Calculated properties

compound  space group  case  method  result
B3Ga2InN6  P3m1  at 4.5 GPa  HSE06@PBE  calculated Eg (direct) 1.677 eV
AlMnRu2  I4/mmm  -2% biaxial strain in the (001) plane  PBEsol  relative change in the (001) interplanar spacing 1.897 %